With GLLB-SC, we obtain for zinc-blende InP (F-43m) (-2.25% uniaxial strain along [001], other dimensions held) a mean electron mass of 0.09 m_e. In experiments on unstrained InP (F-43m), the electron mass is 0.08 m_e (300 K).
Calculations on cubic Rb₂Se with r2SCAN yield a mean electron mass of 0.33 m_e.
Calculations on HfSiO4 (I41/amd) (at 6 GPa) with PBE (remark: doubtful) yield a mean electron mass of 3.04 m_e.
Calculations on BPS₄ (I4̄) with r2SCAN yield a mean electron mass of 2.00 m_e.
Calculations on berndtite (SnS₂) (P3̄m1) ((0001)-plane biaxial strain: -1%) with LDA yield a mean electron mass of 0.33 m_e.
Calculations on wurtzite CdSe with PBE+D3(BJ) yield a mean electron mass of 0.06 m_e. In the lab, it shows an electron mass of 0.13 m_e (mean value).
Calculations on cubic BaF2 (Fm-3m) (at 2.5 GPa) with PBE yield a mean electron mass of 0.48 m_e.
Calculations on cubic BAs (F4̄3m) with LDA (remark: doubtful) yield a mean electron mass of 0.29 m_e.
With WC, we obtain for zinc blende BN ((111)-plane biaxial strain: +0.5%) a mean electron mass of 0.38 m_e.
Calculations on TiSiC₂ (P3m1) with PBEsol (remark: doubtful) yield a mean electron mass of 0.26 m_e.
Calculations on delafossite ScCuO₂ (R3̄m) ((101̄0)-plane biaxial strain: +3%) with PBEsol (remark: doubtful) yield a mean electron mass of 0.71 m_e.
With PBEsol, we obtain for α-CaF₂ ((001)-plane biaxial strain: -1%) a mean electron mass of 0.55 m_e.
With LDA, we obtain for InGa₃P₄ (P4̄m2) (remark: doubtful) a mean electron mass of 0.09 m_e.
Calculations on HfGeO₄ (Cmmm) with PBE yield a mean electron mass of 0.34 m_e.
With r2SCAN, we obtain for NaNSiO (R3m) (remark: doubtful: the gap is so narrow that the bands may be inverted) a mean electron mass of 0.18 m_e.
Calculations on GaAlO₃ (R3m) (+1% biaxial strain parallel to (0001), zero out-of-plane strain) with LDA (remark: doubtful: it relaxed to a cell whose proportions differ from the given one's by over 8%) yield a mean electron mass of 0.30 m_e.